Al2NbVO8 (Pmma), +2.4% biaxial strain in the (001) plane by HSE06 hybrid DFT -> theoretical smallest direct gap 4.589 eV, strain energy 4.240 meV atom⁻¹, mean in-plane normal stress in the tension-positive convention 2.438 GPa
SnS2 (R-3m) by rev-vdW-DF2 -> theoretical smallest direct gap 1.042 eV [measured: SnS2 (CdI2 type (C6), P-3m1): smallest direct gap 2.88 eV (direct transition, optical absorption)]
Rb3NbO4 (I-42m) by DD-r2SCANH -> theoretical smallest direct gap 6.801 eV
Ga3AlSe3S (P3m1) by HSE06+D3 -> theoretical smallest direct gap 2.255 eV